compound & symmetry & functional & result & measured \\
\hline
K2Cu2GeS4 & P2/c & r2SCANh & theoretical largest Eg near the Fermi energy 2.462 eV; theoretical occupied-unoccupied gap 2.462 eV & K2Cu2GeS4 (monoclinic): band gap 2.3 eV (single crystal) \\
ScLuS3 & Pnma & PET-OMAD-S (machine-learned potential) & formation energy -1.82 eV per atom & - \\